Asᵢ[0] in Pb₄AsI₅ in P1̄ (pure-element reservoirs, 30-atom supercell) was studied in MS-PBEl (remark: doubtful: it includes the strain energy of another functional's geometry), where its ΔEf equals 1.20 eV.
Al_{La}[0] in LaIrAl in Pnma (pure-element reservoirs, 24-atom supercell) was studied in vdW-DF-cx (remark: doubtful: it includes the strain energy of another functional's geometry), where its ΔEf equals 1.38 eV.
Ru_{Ir}[0] in RuIrO₄ in Cmmm (pure-element reservoirs, 24-atom supercell) was studied in MACE-MPA-0 (machine-learned potential), where its ΔEf equals -0.66 eV.
Within DFT-r2SCAN, a neutral S-on-Sn antisite in PbSnS2 in R-3m (32-atom cell, from the pure elements) is found to have a ΔEf of 1.74 eV.
Within DFT-PBEsol, a neutral Se vacancy in Hg4SSe2Te in I-42m (32-atom cell, from the pure elements) is found to have a ΔEf of 1.47 eV.
Ta_{Fe}[0] in TaFe₄In in F4̄3m (pure-element reservoirs, 24-atom supercell) was studied in DFT-PBEsol, where its ΔEf equals 0.90 eV.
V_{Se}[0] in PuSe in Pm3̄m (32-site supercell, μ_Se at the Se-rich limit) was studied in DFT-r2SCAN, where its ΔEf equals 4.26 eV.
Arᵢ[0] in Mg₃Sc₄Ru in P4/mmm (pure-element reservoirs, 32-atom supercell) was studied in DFT-r2SCAN, where its ΔEf equals 5.23 eV.
Within HSE06+D3(BJ), a neutral Te-on-S antisite (site 2 of 2) in Mo3S3SeTe2 in Cm (36-atom cell, from the pure elements) (remark: doubtful: it includes the strain energy of another functional's geometry) is found to have a ΔEf of 1.10 eV.
Within r2SCAN+D4, V_{F}[0] (5-fold site) in FrTl₂F₇ in Cmmm (pure-element reservoirs, 30-atom supercell) is found to have a ΔEf of 3.04 eV.
Within PET-OMAD-S (machine-learned potential), Zr_{Zn}[0] in Zr₂PdZn₂ in P4/mbm (pure-element reservoirs, 30-atom supercell) is found to have a ΔEf of 1.11 eV.
Sbᵢ[0] in Sc₄C₂SbP in P6̄m2 (pure-element reservoirs, 32-atom supercell) was studied in r2SCAN+SOC, where its ΔEf equals 1.73 eV.
Within PET-OMAD-S (machine-learned potential), S_{W}[0] (site 2 of 3) in W₃MoS₂Te₆ in Pmm2 (pure-element reservoirs, 48-atom supercell) (remark: doubtful: it includes the strain energy of another functional's geometry) is found to have a ΔEf of 3.30 eV.
V_{Si}[0] in Ta₂Si in Pnma (24-site supercell, μ_Si at the Si-rich limit) was studied in DFT-r2SCAN, where its ΔEf equals 3.60 eV.
Within r2SCAN+SOC, Ti_{Te}[0] (next to 3 Hf) in a sheet of Hf₂TiSe₂Te₄ (pure-element reservoirs, 27-atom supercell) (remark: doubtful: it includes the strain energy of another functional's geometry) is found to have a ΔEf of 3.73 eV.
Within DFT-HSE06, Au_{In}[0] in Au₄In in C2/m (30-site supercell, μ_Au at the Au-rich limit) (remark: doubtful: it includes the strain energy of another functional's geometry) is found to have a ΔEf of 0.05 eV.